Calculations on MnAl$_{2}$Ga (space group P4$_{2}$/mnm) with vdW-DF2 (remark: doubtful: it includes the strain energy of another functional's geometry) yield an E$_{form}$ of -0.14 eV/atom. Calculations on Hf$_{4}$TiN$_{4}$ (space group I4/m) with PET-MAD-S 1.6 (machine-learned potential) yield an E$_{form}$ of -1.76 eV/atom.